First-principles data

formula  space group  functional  result
GdZnTl  P63/mmc  DFT-r2SCAN  V/N 23 A^3/atom
Sc2CoCu  P4/mmm  DFT-r2SCAN  rigidity modulus 51.9 GPa; elastic modulus (E) 132 GPa; Poisson's ratio ν 0.27; crystallographic density D_x 5.41 g/cm3; bulk modulus 97.2 GPa; universal anisotropy 0.03
La2Au3Zn  Fmmm  DFT-r2SCAN  reflectivity at 450 nm 52 %; reflectivity at 550 nm 58 %; reflectivity at 633 nm 72 %; reflectivity at 650 nm 73 %
Ca2CeThAs4  P2/m  r²SCAN+rVV10  elastic stiffness constant C44 54.7 GPa; elastic stiffness constant C55 49.5 GPa; elastic stiffness constant C66 38.4 GPa; elastic stiffness constant C15 -15.7 GPa; elastic stiffness constant C25 13.7 GPa; elastic stiffness constant C35 -4.4 GPa